Computed values

Crystal, Symmetry, Method, Remark, ΔH_f [eV per atom]
triclinic Rh₂FeCuF₁₂, No. 2, PBEsol, -, -1.76
cubic PdNa₂F₆, No. 225, PBEsol, -, -1.95
tetragonal Ti₂LaKO₆, No. 123, PBEsol, -, -3.19
monoclinic Pd₂TeSeS₂, No. 4, rVV10, -, -0.30
La2FeAlO6, R-3, TPSS, doubtful: it includes the strain energy of another functional's geometry, -2.91
CdPb3O4, P4mm, PBE+D3(BJ), -, -1.03
NbMoS2Se2, P-6m2, PBE+D3(BJ), -, -0.88
rhombohedral AlGaAsSb, No. 160, PBE, -, -0.24
rhombohedral Bi₆PbSe₁₀, No. 166, PBE+D3(BJ), -, -0.42
orthorhombic Au₂Ag₃Zr₃, No. 25, PET-OMat-S (machine-learned potential), -, -0.14
tetragonal NbZrSr₂O₆, No. 123, r2SCAN, -, -3.30
Y2Sc2InN5, R3m, LDA, doubtful: it includes the strain energy of another functional's geometry, -1.72
trigonal Zr₂S₃Te, No. 156, SevenNet-0 (machine-learned potential), doubtful: it includes the strain energy of another functional's geometry, -1.34
tetragonal SnPb₄S₃Te₂, No. 107, LDA, -, -0.43
hexagonal Cr₂VN₃, No. 187, PBE, -, -0.91
trigonal Mo₅W₃N₈, No. 164, PET-OMAD-S (machine-learned potential), -, -0.55